With r²SCAN, we obtain for BaCuS₂SeY (space group Cmcm, #63) (remark: elastically unstable) a stiffness coefficient c44 of -10.8 GPa, a stiffness coefficient c55 of 31.8 GPa and a stiffness coefficient c66 of 42.5 GPa.
Calculations on Mg5In6Bi (space group Immm) with r²SCAN yield an interband imaginary permittivity ε″ at 3 eV of 7.1 and an interband imaginary permittivity ε″ at 5 eV of 1.5.
With r²SCAN, we obtain for HfIr₂Mg (space group P4/mmm, #123) a real permittivity ε′ at 633 nm of -0.81 and an ε2 at 633 nm of 25.
With r²SCAN, we obtain for IrPPd (space group P4/nmm, #129) a density of states at the Fermi energy of 0.16 per eV per atom.